Calculated properties

| Compound | Symmetry | Functional | Remark | Result |
|---|---|---|---|---|
| hexagonal ordered HgS$_{0.5}$Se$_{0.5}$ | P6$_3$mc | DFT (PBEsol) | doubtful: two programs disagree under PBEsol | isotropic average of the lattice thermal conductivity tensor at 300 K 0.824 W/m-K; 300 K lattice thermal conductivity (LTC) transverse to the c axis 0.825 W/m-K; c-axis κ$_{lat}$ at 300 K 0.823 W/m-K; mean κ$_{lat}$ of the monoisotopic crystal at T = 300 K 0.827 W/m-K |
| hexagonal In$_2$Ba | P6/mmm | MS-B86bl | - | E$_f$ -0.50 eV atom⁻¹ |